According to PET-OMat-S (machine-learned potential), MnFePd₆ (Fm3̄m) has a formation energy of -0.18 eV/atom.
According to GGA-PBE, SnSi₁₁ (Cm) has a formation energy of 0.06 eV/atom.
At the r²SCAN+D3(BJ) level, Al2PAs (P3m1) (+2% uniaxial strain along [0001]) shows a hole mass (harmonic mean over directions) of 0.385 m_e.
According to LAK, RuMoNiSi6 (I4mm) (at 4.5 GPa) has a density of states within about 0.2 eV of the Fermi level of 0.319 states/eV per atom.
At the GGA-PBE level, TiWO₅ (Amm2) ((001) plane strained biaxially by +1.2%) (remark: doubtful) shows a density of states within about 0.2 eV of the Fermi level of 0.081 states/eV per atom.
At the HSE06@PBE level, LaLuAl2O6 (Imm2) shows a theoretical band gap of 6.40 eV.
According to SevenNet-0 (machine-learned potential), CoAuSn8 (C222) (remark: without LO-TO splitting) has a highest zone-center phonon of 161 cm-1.
According to PBE+D3(BJ), NbWS₄ (P6̄m2) has a volume of 18.0 Å³/atom.
According to r²SCAN, InAu₂N (P4/mmm) (constrained to the NaAu₂N lattice) has a theoretical band gap of 0.00 eV.
According to r²SCAN, antiperovskite Ca3NBi (Pm-3m) (remark: without LO-TO splitting) has a highest zone-center phonon of 310 cm-1.
According to GGA-PBE, YAuAl (F4̄3m) has a density of states within about 0.2 eV of the Fermi level of 1.445 states/eV per atom and a mean Fermi velocity of 2.044 10⁵ m/s.
At the GGA-PBE level, Ba₂TiTaO₆ (P4/mmm) shows a density of 7.334 g/cm³, a mean distance to the nearest neighbour of 2.185 Å, a lattice constant a of 4.075 Å, a lattice constant c of 8.173 Å and a mean distance from the Ti site to its 6 nearest neighbours of 2.048 Å.